DFT results

DFT (PBEsol) gives tetragonal (P42/nmc) Hf0.5Zr0.5O2 doped with 3.12 at.% C (cation basis) (stress-free, Zr16Hf15CO64 SQS supercell, one configuration) (remark: not checked against measurements; the tetragonal cell is distorted, and is tetragonal only on average) a shortest pseudocubic lattice parameter of 5.070 angstrom, an intermediate axis length of the pseudocubic unit cell of 5.078 angstrom and a max(apc, bpc, cpc) of 5.192 angstrom.